Q: What does r2SCAN ΔSCF on r2SCAN+rVV10 geometries give for a surface Hf atom (bonded to 5 O and 2 F; 1.4 Å below the surface's top heavy atom; one of 4 alike) of fluorinated monoclinic HfO2(001) surface with 7.6 bridging F atoms per nm² (remark: its lab check passed, but had no case like this; one of several forms of this termination; the surface is metastable, as it has a lower form; less sure for a transition metal in a compound)?
A: The XPS chemical shift of Hf 4f7/2 from the substrate component is 0.31 eV, the Hf 4f7/2 BE shift from the substrate line (initial-state part only) is 0.01 eV and the ΔBE_final(Hf 4f7/2) vs. substrate peak is 0.30 eV.

Q: What does r2SCAN ΔSCF on r2SCAN+rVV10 geometries give for a Hf atom (in C6H18HfN3; bonded to 3 N, and to 2 N of the surface) of the adsorbed product of the step N-H* + HfCp(NMe2)3 → N-Hf(NMe2)3* + CpH on β-Si3N4(0001) termination carrying 6.0 NH2 + 6.0 NH per nm² (coverage 0.67 per nm²) (remark: not checked against measurements; the product may have lower forms; less sure for a transition metal in a compound)?
A: The ΔEB(Hf 4f7/2) vs. gas-phase CpHf[N(CH3)2]3 (Hf bonded to 3 N and 5 C) is -1.28 eV, the initial-state part of the Hf 4f7/2 shift (relative to Hf bonded to 3 N and 5 C in gaseous HfCp(NMe2)3) is -0.53 eV and the final-state (screening) part of the Hf 4f7/2 shift (relative to Hf bonded to 3 N and 5 C in gaseous HfCp(NMe2)3) is -0.75 eV.